Simulation summary

[PBEsol] Cu1 In1 O2 (R3m): E_form = -0.90 eV atom⁻¹
[PBE+D3] Cl3 F1 Rb4 (Pm-3m): E_form = -2.40 eV atom⁻¹
[r2SCAN+D3(BJ)] Mo1 O5 V1 (P4/n), nanosheet, 1 layer: E_form = -2.18 eV atom⁻¹
[PBEsol] Cd3 S1 Se2 (Cc): E_form = -0.59 eV atom⁻¹
[PBEsol] C1 N1 Ti4 (I-4m2): E_form = -1.08 eV atom⁻¹
[PBEsol] Al2 C1 N1 Ti4 (P-3m1) (remark: doubtful: it includes the strain energy of another functional's geometry): E_form = -1.10 eV atom⁻¹
[r2SCAN+D3(BJ)] RbInBr4 (P21/c) (remark: doubtful: it includes the strain energy of another functional's geometry): E_form = -1.52 eV atom⁻¹
[PET-MAD-S 1.6 (machine-learned potential)] NbWS4 (Pm) (remark: doubtful: it includes the strain energy of another functional's geometry): E_form = -1.07 eV atom⁻¹